1. manganese chloride [C2/m, No. 12], using the MnBr2 cell parameters: rev-vdW-DF2 mean nearest-neighbor separation 2.573 angstrom, average of the 3 shortest interatomic distances from the Cl site 2.576 angstrom
2. HfW2VO8 [P-4m2, No. 115], using the HfTi2VO8 cell parameters: r²SCAN mean nearest-neighbor separation 1.946 angstrom, average of the 6 shortest interatomic distances from the W site 1.971 angstrom
3. TiOs [Pm-3m], on the lattice of HfOs: GGA-PBEsol mean nearest-neighbor separation 2.789 angstrom, average of the 8 shortest interatomic distances from the Ti site 2.789 angstrom
4. Ga3Al3N5As [Cm], +2% biaxial strain in the (010) plane, other dimensions held: GGA-PBE mean nearest-neighbor separation 2.008 angstrom, min. Ga–1NN distance 1.988 angstrom, longest Ga bond length in the first coordination shell 2.099 angstrom